With r²SCAN, we obtain for NiAl2 in #140 a density of electronic states at εF of 0.35 per eV per atom.
Calculations on SrMgIn3 in #119 with r²SCAN yield a density of electronic states at εF of 0.23 per eV per atom.
Calculations on Sc2ZrTiN4 in #10 with r²SCAN yield a density of electronic states at εF of 0.28 per eV per atom.
Calculations on ScNi4As2 in #136 with r²SCAN yield a density of electronic states at εF of 0.63 per eV per atom.
Calculations on CaYRh2 in #123 with r²SCAN yield a density of electronic states at εF of 0.36 per eV per atom.
With r²SCAN, we obtain for CoAl2 in #189 a density of electronic states at εF of 0.31 per eV per atom.
With r²SCAN, we obtain for CsNa2Ge17 in #227 a density of electronic states at εF of 0.31 per eV per atom.
With r²SCAN, we obtain for Ag4ZnIn in P4/mmm a density of electronic states at εF of 0.25 per eV per atom.
With r²SCAN, we obtain for CaSn3 in P4mm a density of electronic states at εF of 0.22 per eV per atom.
With r²SCAN, we obtain for Ti4PdPt in #123 a density of electronic states at εF of 0.53 per eV per atom.
With r²SCAN, we obtain for LiCe3Pa3S8 in R-3m a density of electronic states at εF of 0.36 per eV per atom.
Calculations on Ba2InSnO6 in #225 with r²SCAN yield a density of electronic states at εF of 0.59 per eV per atom.
Calculations on Sr2GaBi5 in #107 with r2SCAN+rVV10 yield a density of electronic states at εF of 0.52 per eV per atom.
With r²SCAN, we obtain for ScPt2 in #141 a density of electronic states at εF of 0.35 per eV per atom.
With r2SCAN+rVV10, we obtain for La3BiN in Pm-3m a density of electronic states at εF of 0.79 per eV per atom.
Calculations on BaPdAlSi2 in #119 with r²SCAN yield a density of electronic states at εF of 0.27 per eV per atom.